At the PBEsol level, ZrMoCN in P3m1 (+1.5% [0001] uniaxial strain) shows a volume of 11.4 Å³ per atom.

At the PBE level, aluminum diboride in P6/mmm (biaxial ε$_{∥}$ = -1.5%, (0001) plane) shows a density of states within about 0.2 eV of the Fermi level of 0.124 states/eV per atom, an energy relative to the unstrained cell of 8.306 meV/atom and a mean in-plane stress, positive in tension of -10.25 GPa.

At the PBE level, ScRh6C2Te2 in Pm shows a density of states within about 0.4 eV of the Fermi level of 0.591 states/eV per atom.

At the PET-MAD-S 1.6 (machine-learned potential) level, ordered W$_{0.5}$Mo$_{0.5}$O$_{3}$ in P2$_{1}$ (biaxially strained by +2.4% in the (001) plane, cell otherwise fixed) (remark: without LO-TO splitting) shows a highest zone-center phonon of 992 cm⁻¹.

At the PBE+D3(BJ) level, niobium disulfide in P6$_{3}$/mmc shows a calculated band gap of 0.00 eV. As measured, it has a band gap of 0 eV (2H, a metal, no gap).

At the PBE level, cubic lead zirconate in Pm$\bar{3}$m shows a density of 7.840 g/cm³, a mean distance to the nearest neighbour of 2.267 Å, a lattice constant a of 4.186 Å and a mean distance from the Zr site to its 6 nearest neighbours of 2.093 Å. Experiment gives PbZrO3 (Pm-3m) a density of 7.9826 g/cm³ (cubic perovskite, 520 K, X-ray density from lattice constant) and a = 4.161 Å (cubic perovskite, 520 K).

At the PBE level, CsRb$_{3}$H$_{2}$Br$_{2}$ in I4/mmm shows an elastic Debye temperature of 145.3 K.

At the bond-order (force field) level, ordered Zn$_{0.25}$Cd$_{0.75}$Te in P$\bar{4}$3m (-2.4% [110] uniaxial strain) (remark: without LO-TO splitting) shows a highest zone-center phonon of 224 cm⁻¹.